compound, space group, case, theory, remark, result
α-Al2O3, -, "platinum-on-aluminum substitution (PtAl), M_tot = 2 μ_B at q = -1, M_tot = 1 μ_B at q = -2", HSE06, one charge is never the lowest (negative U), "mass-weighted displacement ΔQ between charge states -1 and -2 8.57 amu^½ Å; max. atomic displacement, -1/-2 0.58 Å"
baddeleyite-type HfO2, -, "defect pair of a niobium-on-hafnium substitution and a silicon-on-hafnium substitution (NbHf–SiHf), M_tot = 1 μ_B at q = +2, M_tot = 0 μ_B at q = +1", DD-r²SCAN, the same atoms are lower as another defect, "mass-weighted displacement ΔQ between charge states +2 and +1 3.25 amu^½ Å; max. atomic displacement, +2/+1 0.23 Å"
rutile GeO2, -, "yttrium-on-germanium substitution (YGe), M_tot = 1 μ_B at q = 0, M_tot = 0 μ_B at q = -1", HSE06, -, "mass-weighted displacement ΔQ between charge states 0 and -1 3.12 amu^½ Å; max. atomic displacement, 0/-1 0.25 Å"
4H-SiC, -, "defect pair of a germanium-on-silicon substitution and a sulfur-on-carbon substitution (GeSi–SC), C(h) and Si(h) sites, M = 1 μB (q = +1) and 0 μB (q = 0)", r2SCAN, the pair isn't bound at some charges, "mass-weighted displacement ΔQ between charge states +1 and 0 1.15 amu^½ Å; max. atomic displacement, +1/0 0.17 Å"
diamond cubic Si, Fd-3m, "Au on Si's site next to interstitial vanadium (V, which isn't a vacancy), net spin 2 μB at charge +2 and 1 μB at charge +1", HISS, may be a broken-symmetry spin state, "mass-weighted displacement ΔQ between charge states +2 and +1 1.34 amu^½ Å; max. atomic displacement, +2/+1 0.09 Å"
ordered Hf0.5Zr0.5O2, "Pc, no. 7", "nitrogen interstitial (N(i)), spin magnetic moments of 1 and 0 μB in charge states +4 and +3, respectively, metastable in charge state +4", HSE06, one charge is never the lowest (negative U), "mass-weighted displacement ΔQ between charge states +4 and +3 3.22 amu^½ Å; max. atomic displacement, +4/+3 0.16 Å"
O_i near the a-HfO2/a-In3GaZn2O8 interface, -, "5.4 Å from interface 2 in a-In3GaZn2O8, bonded to 2 O for q = +2 and to 2 In + 1 Zn for q = -2", HSE06, one site in one model; the glass itself may hold the carrier; includes a wider rearrangement of the stack; the defect moves or rebonds away from this site; not converged with the cell's size; its depth differs with its charge; this method missed its lab check; includes rebonding, mass-weighted displacement ΔQ between charge states 0 and -2 22.4 amu^½ Å
C-type Y2O3, -, "bismuth-on-yttrium substitution (BiY), at the Y site with 6 O neighbors (average distance 2.28 Å), spin moment 0 μB in the -2 charge state and 1 μB in the -3 charge state, with the -3 charge state in a metastable structure", HSE06, one charge is never the lowest (negative U); one charge would lose its carrier to a band, "mass-weighted displacement ΔQ between charge states -2 and -3 4.90 amu^½ Å; max. atomic displacement, -2/-3 0.40 Å"
GaP, -, "gallium monovacancy (VGa), M_tot = 1 μ_B at q = -2, M_tot = 0 μ_B at q = -3", HSE06, -, "mass-weighted displacement ΔQ between charge states -2 and -3 2.69 amu^½ Å; max. atomic displacement, -2/-3 0.23 Å"
C, "Fd-3m, no. 227", "substitutional palladium (PdC), M_tot = 1 μ_B at q = +1, M_tot = 2 μ_B at q = 0", HSE06, the spin is unsure, "mass-weighted displacement ΔQ between charge states +1 and 0 1.41 amu^½ Å; max. atomic displacement, +1/0 0.11 Å"
GaN, -, "defect pair of a germanium-on-gallium substitution and a lithium-on-gallium substitution (GeGa–LiGa), M_tot = 1 μ_B at q = 0, M_tot = 0 μ_B at q = -1", DD-r²SCAN, -, "mass-weighted displacement ΔQ between charge states 0 and -1 1.86 amu^½ Å; max. atomic displacement, 0/-1 0.23 Å"
monoclinic ZrO2, P21/c, "Pt on Zr's site, net spin 1 μB at charge -3 and 0 μB at charge -4, in a metastable form at charge -3", HSE06, it has rearranged away from the named sites; one charge is never the lowest (negative U), "mass-weighted displacement ΔQ between charge states -3 and -4 4.96 amu^½ Å; max. atomic displacement, -3/-4 0.32 Å"